A C atom (in C9H23HfN3; bonded to 3 H and N; C-N 1.46 Å) of the adsorbed product of the step O-Hf(NEtMe)3* + H → O-Hf(NEtMe)2(NMeCHMe)* + H2 (earlier: Hf(NEtMe)4 binds at O-H and loses NEtMe as HNEtMe) on low-cristobalite SiO2 (101) facet terminated by single silanols at 4.9/nm² (surface coverage 0.61 nm⁻²) was studied in HSE06 ΔSCF on r2SCAN+rVV10 geometries (remark: its lab check passed, but had no case like this; the product may have lower forms), where its C 1s core-level binding energy (CLBE, from the surface's pre-adsorption vacuum level, aligned to one measured peak) equals 291.21 eV.